Calculations on a neutral Ga vacancy (site 1 of 3) in Ga3NAsSb [Cm] (36-atom cell) with DFT-r2SCAN yield a largest shift of a host atom of 0.442 Å.
Calculations on neutral Ne in an interstitial position (Ne_i) in LiBaAlF6 [P312] (27-atom supercell, elemental reference states) with SevenNet-l3i5+D3(BJ) (machine-learned potential) yield a formation energy of 0.65 eV.
Calculations on Sr at the Ca position (SrCa) in a sheet of CaHI (doped with 25% strontium) with DFT-HSE06 yield an ionization potential of 7.19 eV.
With GW (G0W0@r2SCAN), we obtain for a neutral Se vacancy defect (VSe) (next to 3 Ba, 2 Pb and 1 Sr) in Ba2SrPbSe4 [P2/m] (supercell size: 32 atoms) (remark: doubtful) a calculated widest gap near the Fermi level of 1.943 eV.
With DFT-r2SCAN, we obtain for In4GaTe4Se [Imm2] (remark: without LO-TO splitting) a highest zone-center phonon frequency of 128 cm⁻¹.
Calculations on B4PAsBiSb [Pm] with PET-OMAD-S (machine-learned potential) yield a volume of 15.6 Å³ per atom.
Calculations on Sc4Pd4SnPb [P4/m] with HSEsol+SOC yield a density of states within about 0.4 eV of the Fermi level of 0.384 states/eV per atom and an energy of mixing from Sc2Pd2Sn and Sc2Pd2Pb in the P4/mbm structure of -0.951 meV/atom.
Calculations on 6H-BaFeO3 with PBEsol+DMFT yield a largest lasting moment of a d shell in the paramagnet of 4.502 μB and a largest instantaneous moment of a d shell of 4.556 μB.